Calculated properties

1. freestanding (10-10)-oriented α-Ga<sub>2</sub>O<sub>3</sub> (corundum structure, R-3c) film 10 cation layers thick, indexing cell 5.0 Å × 5.0 Å × 13.4 Å, HF uptake of 3 per 67 Å² per side: r2SCAN+rVV10 (remark: not checked against measurements) cation-plane spacing d(1–2), numbered from the outermost plane, mean of top and bottom 1.433 Å, cation-plane spacing d(2–3), numbered from the outermost plane, mean of top and bottom 1.484 Å, cation-plane spacing d(3–4), numbered from the outermost plane, mean of top and bottom 1.422 Å, cation-plane spacing d(4–5), numbered from the outermost plane, mean of top and bottom 1.449 Å, cation-plane spacing d(5–6), numbered from the outermost plane, mean of top and bottom 1.429 Å
2. isolated slab with 8 metal-atom layers built from bulk ferroelectric Pca21 ZrO<sub>2</sub> in the (101) orientation, polar axis [001], HF-covered surfaces (1 HF/37 Å² each): r2SCAN+rVV10 (remark: not checked against measurements; it may have no barrier to the lower form; only metastable) cation sublattice layer spacing L1–L2 (L1 at the positive face of the polarization P) 1.524 Å, cation sublattice layer spacing L2–L3 (L1 at the positive face of the polarization P) 1.964 Å, cation sublattice layer spacing L3–L4 (L1 at the positive face of the polarization P) 1.801 Å, cation sublattice layer spacing L4–L5 (L1 at the positive face of the polarization P) 1.860 Å, cation sublattice layer spacing L5–L6 (L1 at the positive face of the polarization P) 1.836 Å, cation sublattice layer spacing L6–L7 (L1 at the positive face of the polarization P) 1.940 Å
3. vacuum-separated HfO<sub>2</sub> (112) slab containing 8 cation planes and constructed from the tetragonal structure (space group P42/nmc), +3% biaxially strained bare slab, indexed to a 3.6 × 3.6 × 5.2 Å cell: r2SCAN+rVV10 (remark: not checked against measurements; it may have no barrier to the lower form; only metastable) cation-plane spacing d(1–2), numbered from the outermost plane, mean of top and bottom 1.335 Å, cation-plane spacing d(2–3), numbered from the outermost plane, mean of top and bottom 1.906 Å, cation-plane spacing d(3–4), numbered from the outermost plane, mean of top and bottom 1.699 Å, cation-plane spacing d(4–5), numbered from the outermost plane, mean of top and bottom 1.747 Å
4. isolated GaN(0001) slab of 6 cation planes built from the P6_3mc wurtzite phase, (2×2) surface cell of 35 Å², F⁻ added to the positive face and H⁺ to the negative face, 4 of each: r2SCAN+rVV10 (remark: not checked against measurements; the relaxation didn't fully converge) cation sublattice layer spacing L1–L2 (L1 at the positive face of the polarization P) 2.667 Å, cation sublattice layer spacing L2–L3 (L1 at the positive face of the polarization P) 2.613 Å, cation sublattice layer spacing L3–L4 (L1 at the positive face of the polarization P) 2.610 Å, cation sublattice layer spacing L4–L5 (L1 at the positive face of the polarization P) 2.611 Å, cation sublattice layer spacing L5–L6 (L1 at the positive face of the polarization P) 2.617 Å
5. isolated slab with 8 metal-atom layers built from bulk ferroelectric Pca21 Hf<sub>0.5</sub>Zr<sub>0.5</sub>O<sub>2</sub> in the (101) orientation, polar c axis, alternating Hf and Zr planes, under -3% biaxial strain, clean surfaces: r2SCAN+rVV10 (remark: not checked against measurements; it may have no barrier to the lower form; only metastable) cation sublattice layer spacing L1–L2 (L1 at the positive face of the polarization P) 1.870 Å, cation sublattice layer spacing L2–L3 (L1 at the positive face of the polarization P) 1.805 Å, cation sublattice layer spacing L3–L4 (L1 at the positive face of the polarization P) 1.819 Å, cation sublattice layer spacing L4–L5 (L1 at the positive face of the polarization P) 1.935 Å, cation sublattice layer spacing L5–L6 (L1 at the positive face of the polarization P) 1.972 Å, cation sublattice layer spacing L6–L7 (L1 at the positive face of the polarization P) 1.966 Å
6. a free-standing (100) film of 6 cation layers cut from cubic (fluorite, Fm-3m) CeO2, with 1 HF taken up on each face per 29 Å² cell: r2SCAN+rVV10 (remark: not checked against measurements) cation-plane spacing d(1–2), numbered from the outermost plane, mean of top and bottom 2.707 Å, cation-plane spacing d(2–3), numbered from the outermost plane, mean of top and bottom 2.717 Å, cation-plane spacing d(3–4), numbered from the outermost plane, mean of top and bottom 2.713 Å